Task: estimate the transition-state theory on optB88-vdW//r2SCAN+rVV10 result for the reaction [C4H12NSi]* + Ru(tmm)(CO)3 → [C4H12NSi]Ru(tmm)(CO)2* + CO (Ru(tmm)(CO)3 = tricarbonyl(trimethylenemethane)ruthenium) at a full inhibitor layer of bis(dimethylamino)dimethylsilane (bound by SiMe2(NMe2)2 + H* → SiC4H12N* + C2H7N; 1.8 per nm²), less one molecule per cell, on a-Al2O3 with an OH site density of 7.2 sites/nm² (1.11 nm² cell, gas at 10 Pa) (remark: not checked against measurements; an unconfirmed saddle; one patch of a glass that a learned potential made; the slab has a lower form; with estimated vibrations).
Answer: base-10 logarithm of the per-site net rate in s⁻¹ at 150 °C, assuming no competing reactions -13.5, base-10 logarithm of the per-site net rate in s⁻¹ at 250 °C, assuming no competing reactions -11.0 and base-10 logarithm of the per-site net rate in s⁻¹ at 350 °C, assuming no competing reactions -9.2

Task: estimate the PBEsol on HSE06 geometries result for an O vacancy defect (Vac_O) in cubic yttria (Ia-3, #206) (charge +1, spin 1/2, about C1 symmetry, nucleus: Y with 5 O at 2.16 to 2.29 Å, 3.71 Å from the atom with the most spin).
Answer: ∫(ρ↑ − ρ↓) dV over the atom's Voronoi cell 0.123 electrons